Calculated properties

| formula | symmetry | case | functional | remark | result |
|---|---|---|---|---|---|
| cubic TiFe4Zn | F-43m, No. 216 | magnesium-for-zinc substitution (MgZn), 1/4 substitution | PBEsol | doubtful | substitution energy 0.2 eV |
| CaAuGa6 | P4/mmm | Li substituting for Au, 1 in 4 | HSE06 | - | density of states within about 0.4 eV of the Fermi level 0.246 states/eV per atom |
| tetragonal Mg2HgZnSe4 | I-42m, No. 121 | - | PBEsol | - | elastic Debye temperature 208.4 K |
| HfZrSe3Te | C2/m | sheet, 1 layer | PET-OMat-S+D3(BJ) (machine-learned potential) | - | cleavage energy 0.4 J/m² |
| MAX-phase Ta2GaC | - | scandium-for-tantalum substitution (ScTa), 1/16 substitution | r2SCAN | - | lattice constant a 3.112 Å; lattice constant c 13.59 Å; mean distance from the doped site to its 3 nearest neighbours 2.245 Å; change in volume per atom 0.587 % |
| Al2B4N5P | R3 | sheet, 1 layer | r²SCAN+D3(BJ) | - | energy of formation -0.8 eV per atom |
| PtGaGe | F-43m | (110) surface, 10.5 Å film | HSE06 | - | calculated band gap 0.0 eV |
| monoclinic Ti3TaAl4 | C2/m, No. 12 | neutral hydrogen interstitial defect (H_i), supercell size: 32 atoms | r2SCAN | - | density of states within about 0.4 eV of the Fermi level 0.641 states/eV per atom |